Q: What does DFT-PBE give for a neutral native Al interstitial (Al_i) in InAl5Sb6 [C222] (24-atom simulation cell, with respect to the elemental phases) (remark: doubtful: it includes the strain energy of another functional's geometry)?
A: The formation energy is 2.28 eV.

Task: estimate the RPBE result for a neutral N vacancy in willemite-II Si3N4 [I-43d] (28-atom cell, Si-rich) (remark: doubtful: it includes the strain energy of another functional's geometry).
Answer: formation energy 3.43 eV

Task: estimate the PET-OMat-S (machine-learned potential) result for a neutral Al vacancy (6-fold site) in θ-Al2O3 [C2/m] (30-atom cell, Al-rich).
Answer: formation energy 12.27 eV

Task: estimate the DFT-PBE result for a neutral native Cu interstitial (Cu_i) in SrCuP [P6_3/mmc] (24-atom simulation cell, with respect to the elemental phases) (remark: doubtful: it includes the strain energy of another functional's geometry).
Answer: formation energy 2.90 eV

Q: What does vdW-DF-cx give for a neutral vacancy on the Ag sublattice (V_Ag) in AgAuF4 (silver tetrafluoroaurate) [I4/mcm] (24-atom simulation cell, with respect to the elemental phases) (remark: doubtful: it includes the strain energy of another functional's geometry)?
A: The formation energy is 1.90 eV.

Task: estimate the rSCAN result for a neutral vacancy on the Ge sublattice (V_Ge) in hexagonal germanium dioxide (supercell of 27 atoms, under germanium-rich conditions) (remark: doubtful: it includes the strain energy of another functional's geometry).
Answer: formation energy 12.12 eV

Task: estimate the SevenNet-0 (machine-learned potential) result for neutral O in an interstitial position (O_i) in ordered Al0.75In0.25N [Pm-3m] (32-atom simulation cell, with respect to the elemental phases).
Answer: formation energy -0.78 eV

In the lab, Si (Fd-3m) shows a vacancy formation energy of 3.6 eV (EPR).
Task: estimate the GFN1-xTB (tight binding) result for a neutral Si vacancy in Si [I41/amd] (under +1% of biaxial strain in the (001) plane, 32-atom cell, from the pure elements).
Answer: formation energy 2.36 eV

Q: What does DFT-PBEsol give for a neutral Cd interstitial in Ti2CdPb [I4/mmm] (32-atom cell, from the pure elements) (remark: doubtful: it includes the strain energy of another functional's geometry)?
A: The formation energy is 3.02 eV.

Q: What does LAK give for a neutral vacancy on the Si sublattice (V_Si) (site 3 of 8) in GeSi2 [P3m1] (supercell of 48 atoms, under germanium-rich conditions) (remark: doubtful: it includes the strain energy of another functional's geometry)?
A: The formation energy is 3.78 eV.

Q: What does PET-OMat-S (machine-learned potential) give for a neutral vacancy on the Ta sublattice (V_Ta) in TaWS4 [P-6m2] (24-atom simulation cell, with respect to the elemental phases) (remark: doubtful: it includes the strain energy of another functional's geometry)?
A: The formation energy is 5.50 eV.

Q: What does PBE+D3 give for a neutral K-on-Rb antisite (site 1 of 2) in Rb3K3Au2O2 [P-4m2] (30-atom cell, from the pure elements) (remark: doubtful: it includes the strain energy of another functional's geometry)?
A: The formation energy is -0.08 eV.

Q: What does DFT (LDA) give for a neutral native Co interstitial (Co_i) in Co2Al5 [P6_3/mmc] (supercell of 28 atoms, under cobalt-rich conditions) (remark: doubtful: it includes the strain energy of another functional's geometry)?
A: The formation energy is 0.34 eV.

Q: What does DFT (LDA) give for neutral H in an interstitial position (H_i) in ordered Si0.5Sn0.5 [P1] (supercell of 32 atoms, under silicon-rich conditions)?
A: The formation energy is 0.71 eV.

Task: estimate the DFT-PBE result for neutral N in an interstitial position (N_i) in TaW [Cmmm] (supercell of 32 atoms, under tungsten-rich conditions).
Answer: formation energy -0.92 eV

Task: estimate the DFT-PBEsol result for a neutral Sn-on-Si antisite (site 1 of 5) in Sn2Ge5Si5 [P1] (36-atom cell, from the pure elements).
Answer: formation energy -0.07 eV